| compound | symmetry | case | functional | remark | enthalpy of formation [eV atom⁻¹] | expt. |
|---|---|---|---|---|---|---|
| YF3 | P-3c1 | - | DFT (r2SCAN) | - | -4.5 | YF3 (Pnma): formation enthalpy -1718.8 kJ/mol (298 K) |
| tetragonal Cs2CaI4 | I4/mmm, no. 139 | - | rev-vdW-DF2 | doubtful: it includes the strain energy of another functional's geometry | -1.9 | - |
| trigonal SrPtWO6 | P312, no. 149 | - | DFT (r2SCAN) | - | -2.0 | - |
| BiSbTe3 | R3m | sheet, 1 layer | r2SCAN+D3(BJ) | - | -0.1 | - |
| chalcopyrite-type BeSiP2 | - | - | PBEsol+D3(BJ)-ATM | - | -0.4 | - |
| Ca4Pt2Pd | R-3m | - | DFT (LDA) | doubtful: it includes the strain energy of another functional's geometry | -0.8 | - |
| cubic TaIrGe | P-43m, no. 215 | - | MACE-MPA-0 (machine-learned potential) | - | -0.3 | - |
| hexagonal ZrCoC | P-62m, no. 189 | - | DFT (LDA) | doubtful: it includes the strain energy of another functional's geometry | -0.4 | - |